Computed values

Q: What does PBE+U give for CoSO4F (C2/c)?
A: The formation energy is -1.76 eV/atom.